Computed values

Calculations on CdSn4Te5 (space group I4, tetragonal) with r²SCAN yield a mean atomic volume of 31.4 Å³ per atom. Calculations on a neutral Y vacancy in Y2Co2Ga (space group P4/mbm) (30-atom cell, from the pure elements) with PET-OMat-S (machine-learned potential) (remark: doubtful: it relaxed to a cell whose proportions differ from the given one's by over 8%) yield a formation enthalpy of 3.15 eV. With PET-OMAD-S (machine-learned potential), we obtain for an In substitutional on Ge (In_Ge) (12-fold site) in V10Ge7 (space group P-31m, trigonal) (1 in 14) a substitution energy of 1.79 eV. With revPBE0, we obtain for RbCsAu4AsP (space group F222, orthorhombic) a strong-absorption onset (α = 10 μm⁻¹) of 2.546 eV, a R at 589 nm of 27.90 %, a real refractive index (589 nm) of 3.239, a real refractive index (193 nm) of 1.413 and an optical constant k at λ = 193 nm of 1.265. Calculations on a Tl substitutional on In (TlIn) in In2MnTeO8 (space group Cmmm, orthorhombic) (12.5% Tl) with PBEsol+DMFT yield a max. long-lived d moment (PM state) of 2.999 μ_B and a maximum short-time (τ = 0) d-shell moment of 3.192 μ_B. Calculations on RuIr2Co (space group P4/mmm, tetragonal) with BLYP (remark: doubtful) yield a magnetization M of 0.31 μB/atom. With r²SCAN, we obtain for Co substituting for Fe in RuFeSi (space group Cmcm) (25% Co) an electronic DOS in a window of about ±0.4 eV centered on the Fermi energy of 0.624 states/eV per atom, a near-EF spin polarization of -43.57 %, a net magnetic moment of the simulation cell (spin only) of 10.03 μ_B and a max. atomic spin moment ms of 2.551 μ_B. Calculations on Ta2Nb2CrC5 (space group R-3m, rhombohedral) with PBEsol+DMFT yield a max. long-lived d moment (PM state) of 1.579 μ_B and a maximum short-time (τ = 0) d-shell moment of 2.365 μ_B. Calculations on Ta4AlGe (space group I422, tetragonal) with GGA-PBEsol yield an electronic DOS in a window of about ±0.4 eV centered on the Fermi energy of 0.618 states/eV per atom. With HSE, we obtain for titanium(IV) sulfide (TiS2) (space group I41/amd, tetragonal) a calculated largest gap near EF of 0.229 eV and a calculated energy gap between occupied and unoccupied states of 0.229 eV. As measured, TiS2 (CdI2 type, P-3m1) has a band gap of 0.3 eV (single crystal). With GGA-PBEsol, we obtain for Au2Ag2Sn (space group C2/c) a volumetric mass density of 13.47 g/cm³, a mean NN distance of 2.878 angstrom, a lattice parameter b of 5.183 angstrom and an average distance from Sn to its 12 nearest neighbors of 2.954 angstrom. With GGA-PBEsol, we obtain for a neutral Ir vacancy (VIr) (site 1 of 2) in LiIr2AgO6 (space group R3, rhombohedral) (40-atom cell) a mean radial displacement of the defect's first coordination shell (positive outward) of 0.062 angstrom. With GGA-PBEsol, we obtain for a C substitutional on S (CS) in Zr3N2S (space group P63/mmc, hexagonal) (1 in 6) a substitution energy of 2.93 eV. With r²SCAN+D3(BJ)-ATM, we obtain for a Pd substitutional on Be (PdBe) in orthorhombic beryllium silicon nitride (1 in 8) a net magnetic moment of the simulation cell (spin only) of 2 μ_B and a max. atomic spin moment ms of 0.972 μ_B. Calculations on a Co substitutional on Cu (CoCu) (9-fold site) in SrNi4Cu8 (space group I4/mmm, tetragonal) (6.25% Co) with r²SCAN yield an electronic DOS in a window of about ±0.4 eV centered on the Fermi energy of 0.616 states/eV per atom, a near-EF spin polarization of -15.58 % and a max. atomic spin moment ms of 1.913 μ_B. With r²SCAN, we obtain for the (001) face of LiMnF4 (space group P21/c, monoclinic) (13.1 Å film) a max. atomic spin moment ms of 3.427 μ_B. Calculations on AlB3P3As (space group Pm) with HSE yield a calculated largest gap near EF of 0.979 eV and a calculated energy gap between occupied and unoccupied states of 0.979 eV. With SCAN, we obtain for Y2Sc2Cu4O4Te3Se (space group I4mm) a calculated band gap of 0.81 eV. With r²SCAN, we obtain for the (11-20) face of La2PdNiSb2 (space group P-6m2, hexagonal) (9.0 Å film) a mean NN distance of 2.692 angstrom, a film thickness measured between the outermost atomic centers of 7.495 angstrom and a shortest interatomic distance of 2.519 angstrom. With HSE, we obtain for Pt2Cu4Al9 (space group R3, rhombohedral) an electronic DOS in a window of about ±0.4 eV centered on the Fermi energy of 0.192 states/eV per atom. Calculations on AgIn4 (space group I4/m, tetragonal) with PET-OMat-S (machine-learned potential) yield a mean atomic volume of 25.1 Å³ per atom. With r²SCAN, we obtain for a neutral Cl vacancy (VCl) (next to 3 Mn) in MgMn2Cl6 (space group C2/m, monoclinic) (36-atom cell) (remark: not the ground state) a net magnetic moment of the simulation cell (spin only) of 39 μ_B and a max. atomic spin moment ms of 4.571 μ_B. Calculations on IrZnIn2 (space group P63/mmc, hexagonal) with r²SCAN yield a mean atomic volume of 18.4 Å³ per atom. Calculations on Y4RuIr (space group C2/c, monoclinic) with HSE yield an electronic DOS in a window of about ±0.4 eV centered on the Fermi energy of 0.624 states/eV per atom. With HISS, we obtain for a neutral K interstitial in K2Mn3S4 (space group P2/c) (36-atom cell) (remark: not the ground state) a calculated largest gap near EF of 2.929 eV, a net magnetic moment of the simulation cell (spin only) of 61 μ_B and a max. atomic spin moment ms of 4.511 μ_B. With r²SCAN+D3(BJ)-ATM, we obtain for MgLa2GeO6 (space group R-3) a calculated largest gap near EF of 4.887 eV and a calculated energy gap between occupied and unoccupied states of 4.887 eV. With HSE, we obtain for a 2D sheet of FeGeOSe (space group Pca21, orthorhombic) (2 layers) (remark: not the ground state; doubtful: the cells may differ in a second way, such as a distortion that only some of them made, so their differences needn't come from the stated change) a valence band maximum below the vacuum level of 5.16 eV. Calculations on V2Al2B (space group Amm2, orthorhombic) with PET-MAD-S 1.6 (machine-learned potential) yield a θD from the mean sound velocity of 562.6 K. With PBEsol+D3(BJ), we obtain for the (100) face of SrAu2SnS4 (space group I222, orthorhombic) (12.9 Å film) a valence band maximum below the vacuum level of 5.42 eV. Calculations on La substituting for Sr in SrZnF5 (space group C2/c) (1 in 4) with r²SCAN+D4+SOC (remark: doubtful: the average over energy may be far from the value at the Fermi level itself, and can even change the other way) yield an electronic DOS in a window of about ±0.4 eV centered on the Fermi energy of 0.490 states/eV per atom. With GGA-PBEsol, we obtain for CdBe2S3 (space group Cc, monoclinic) a harmonic average of the effective mass of holes over crystal directions of 0.576 mₑ. With GGA-PBEsol, we obtain for the (10-10) surface of hcp Ba (space group P63/mmc) (3.8 Å film) an electronic DOS in a window of about ±0.2 eV centered on the Fermi energy of 3.060 states/eV per atom.